Computed values

Compound & Symmetry & Case & Functional & Remark & Result \\
\hline
Ni(CO)4 adsorbed on Si-terminated NiSi2(111) precovered with 5.2 H per nm² & - & 1.15 nm² cell & rev-vdW-DF2 & an adsorbed state may be short-lived & Ni-C bond length within the adsorbate 1.81 Å; C-O bond length within the adsorbate 1.15 Å \\
alpha-Al2O3 & R-3c & Re on Al's site, net spin 2 μB at charge +2 and 3 μB at charge +1 & DD-r2SCAN & such values missed their lab check & relaxation energy (charge +2, from the geometry of charge +1) 1.16 eV; Huang Rhys factor (charge +2, from the geometry of charge +1) 14; effective phonon energy (charge +2, along the +2/+1 configuration coordinate) 77 meV; relaxation energy (charge +1, from the geometry of charge +2) 1.28 eV; Huang Rhys factor (charge +1, from the geometry of charge +2) 15; effective phonon energy (charge +1, along the +2/+1 configuration coordinate) 79 meV \\
bare Rh(111) surface & - & surface Rh atom (bonded to 9 Rh, and to Cl of the adsorbate; level with the adsorbate-free surface's top heavy atom; one of 5 alike) beside reacted GaCl3 (split into ClGa (on Rh) and 2 × Cl (on Rh)), adsorbed at a surface density of 1.01 × 10¹⁴ per cm² & PBEsol ΔSCF on r2SCAN+rVV10 geometries & its lab check passed, but had no case like this; other products may be lower & core-level Rh 3d5/2 binding energy (from the Fermi level, calibrated to one measured line) 306.93 eV; core-level Rh 3d5/2 binding-energy shift (relative to the substrate's own line) -0.29 eV \\
Al vacancy near the interface of Si3N4 on the polar faces of Al0.25Ga0.75N & - & Al0.25Ga0.75N side of interface 2, the N-face (000-1) of Al0.25Ga0.75N facing Si3N4, 1.4 Å in, 4 N neighbours & HISS & one site in one model; includes a wider rearrangement of the stack; not converged with the cell's size; the same calculation in HSE06 missed its lab check & effective correlation energy U (charge -2) 0.01 eV \\
gallium(III) arsenide & - & point defect Au_{Ga}, charge 0, spin 1, about C3v symmetry, nucleus: Ga with 4 As at 2.43 to 2.46 Å, 3.97 Å from the atom with the most spin, mean of 3 alike & r2SCAN on HSE06 geometries & the ground state is unsure; sensitive to the k-mesh; rough, as it's sensitive to the k-mesh; the isotropic part lacks core polarization; in a test radical the isotropic part was over 25% off the all-electron value & isotropic ⁶⁹Ga hyperfine coupling a 13.6 MHz; axial ⁶⁹Ga hyperfine coupling b (A∥ = a + 2b) 2.47 MHz \\
Aurivillius-phase SBT & Cmc21, orthorhombic & point defect Cd_{Ta} & HSE06 & this charge state isn't settled & distance from the Cd atom to its nearest neighbour, O (charge +3) 2.10 Å; displacement of the Cd atom from the lattice site (charge +3) 0.15 Å; distance from the Cd atom to its nearest neighbour, O (charge +2) 2.10 Å; displacement of the Cd atom from the lattice site (charge +2) 0.06 Å; distance from the Cd atom to its nearest neighbour, O (charge +1) 2.10 Å; displacement of the Cd atom from the lattice site (charge +1) 0.04 Å \\
MoO3* on Mo(111) & - & 1.2 nm² of surface per periodic cell & rev-vdW-DF2 & not checked against measurements; at best metastable in rev-vdW-DF2 & mean adsorption energy per adsorbate (negative if bound) (5.0 per nm²) -6.11 eV \\
elementary step CHCHCHCHCH* → CHCHCHCHC* + H* at the Al/Ru-terminated (110) surface of RuAl & - & - & r2SCAN+rVV10//rev-vdW-DF2 & not checked against measurements; the slab's lower magnetic state isn't used & reaction energy (each species adsorbed separately) -0.55 eV \\